At the r²SCAN+U and HSE06 level, MgFe2PdO6 [R3] shows a position of the strongest infrared absorption band of 504 cm-1, an infrared intensity I_IR of the strongest IR-active phonon of 2188 km/mol, a sum of infrared (IR) band intensities of 9010 km/mol and a maximum polar-mode LO frequency ω_LO of 690 cm-1. According to HSE06+SOC, free carriers (electrons) in MgZn2N2 [P-3m1] has a thermoelectric power (TEP) at 600 K with doping of 1e+18 per cubic centimetre of -342 uV/K, a thermoelectric power (TEP) at 600 K with doping of 1e+19 per cubic centimetre of -161 uV/K and a thermoelectric power (TEP) at 600 K with doping of 1e+20 per cubic centimetre of -51 uV/K. According to r²SCAN+SOC, holes in ZrSnO4 [Cmmm] has a thermoelectric power (TEP) at 600 K with doping of 1e+18 per cubic centimetre of 661 uV/K, a thermoelectric power (TEP) at 600 K with doping of 1e+19 per cubic centimetre of 463 uV/K, a thermoelectric power (TEP) at 600 K with doping of 1e+20 per cubic centimetre of 270 uV/K and a thermoelectric power (TEP) at 600 K with doping of 1e+21 per cubic centimetre of 108 uV/K. At the HSE06+SOC level, free carriers (electrons) in Ba2GeSe4 [P21/m] shows a thermoelectric power (TEP) at 300 K with doping of 1e+18 per cubic centimetre of -432 uV/K, a thermoelectric power (TEP) at 300 K with doping of 1e+19 per cubic centimetre of -246 uV/K, a thermoelectric power (TEP) at 300 K with doping of 1e+20 per cubic centimetre of -116 uV/K and a thermoelectric power (TEP) at 300 K with doping of 1e+21 per cubic centimetre of -23 uV/K. At the DFT-r2SCAN level, MgGaF5 [C2221] (at 600 K) shows a κ_L along a of 2.9 W m⁻¹ K⁻¹, a lattice thermal conductivity along the b axis of 2.8 W m⁻¹ K⁻¹ and a c-axis lattice thermal conductivity of 3.5 W m⁻¹ K⁻¹. According to DFT-r2SCAN, CuAlSeS [I212121] has a Fröhlich coupling constant α for electrons of 0.297, an electron-polaron binding energy E_b of 14 meV, an electron-polaron mass m_pol of 0.24 m_0, an α_h of 0.635, a hole polaron binding energy of 30 meV and an effective LO phonon energy ħω_LO of 47 meV. At the DFT-r2SCAN level, GaAl2As3 [Cc] (at 300 K) shows a κ_L of 41 W m⁻¹ K⁻¹, a k_L (no isotope scattering) of 41 W m⁻¹ K⁻¹, a lattice thermal conductivity at a grain size of 100 nm of 12 W m⁻¹ K⁻¹, a lattice component of thermal diffusivity of 25 mm²/s, an isochoric heat capacity Cv of 1.63 MJ/(m³ K) and a heat-capacity-weighted anharmonic phonon linewidth as a percentage of frequency of 0.32. According to r²SCAN+rVV10, K2S2 [P-62m] (at 300 K) has an ω at 50% κ_ph accumulation of 49 cm-1 and an ω at 90% κ_ph accumulation of 113 cm-1.